Rb₂Au₃GeAs (space group R3m, rhombohedral) by r²SCAN+rVV10 -> E_form -0.3 eV per atom
LaGaSe₂ (space group R3̄m, rhombohedral) by r²SCAN+rVV10 -> atomic volume 29 A^3/atom
CsNaAc₂O₄ (space group P3m1, trigonal) by DFT (PBEsol) -> density 7.08 g/cm^3
Mg₃W₂TeO₁₂ (space group P2/c, monoclinic), element: Te by r²SCAN, harmonic -> r2SCAN rms vibrational amplitude of Te per Cartesian direction at 298 K 0.054 Å